DFT results

1. Au1 Mn1 Sn2 (space group P-3m1): r2SCAN average volume per atom 21.9 Å³/atom
2. Ba5Hf2N6 (space group P-1): r2SCAN electron density-of-states effective mass 0.56 mₑ, effective density of states for electrons at T = 300 K 1.1e+19 cm^-3, spacing of the two lowest CBs 0.58 eV, effective mass of a hole (m*<sub>h</sub>) 4.9 mₑ, DOS effective mass m*<sub>DOS</sub> (holes) 7.5 mₑ, 300 K effective density of valence-band states N<sub>V</sub> 5.1e+20 cm^-3
3. Ir3 Zn5 (space group Cmmm): r2SCAN average volume per atom 13.7 Å³/atom
4. Bi1 P3 Sc4 (space group P6<sub>3</sub>/mmc): r2SCAN formation energy per atom -1.48 eV per atom
5. Cs1 F6 Li1 Mo1 (space group C2): r2SCAN+U shortest Mo–F distance 1.94 Å, shortest Li–F distance 1.98 Å, shortest Cs–F distance 2.94 Å
6. Hg1 K1 Sb1 Te3 (space group Cmc2<sub>1</sub>): r2SCAN+rVV10 Sb 5p electron count per atom (filled states) 2.7, Te 5s electron count per atom (filled states) 1.9, Te 5s-band center vs. VBM (occupied states) -10.91 eV, Te 5p electron count per atom (filled states) 4.6, Te 5p-band center vs. VBM (occupied states) -2.21 eV
7. Al2 Au6 In2 Sr1 (space group C2/m): r2SCAN Al 3p electron count per atom (filled states) 2.4, centre of gravity of the occupied Al 3p states with respect to the Fermi energy -3.68 eV
8. Ga2 La1 Ru2 (space group I4/mmm): r2SCAN ε″ (interband, 0.5 eV) 38, ε″ (interband, 0.75 eV) 48, ε″ (interband, 1 eV) 32, ε″ (interband, 1.25 eV) 32, ε″ (interband, 1.5 eV) 20, ε″ (interband, 2 eV) 19